Calculated properties

At the r2SCAN level, MgZnO₂ (space group 26, Pmc2₁) with an Hf concentration of 6.6×10²⁰ cm⁻³ on Mg sites (3.12% of them) (long-range-ordered alloy, regularly spaced neutral dopants, constrained to the pristine r2SCAN cell) (remark: not checked against measurements) shows a ⟨Δa/a⟩ expected on full cell relaxation of 0.356 %, a relaxed-cell strain along a of 0.459 %, an ε_b, dopant-induced strain along b with the cell relaxed of 0.358 %, a relative change in lattice parameter c on relaxing the cell of 0.250 %, a (Δa/a)/N_dopant of 5.38 Å³ and a calculated lattice-strain contribution to the doping-induced band gap change of -0.030 eV.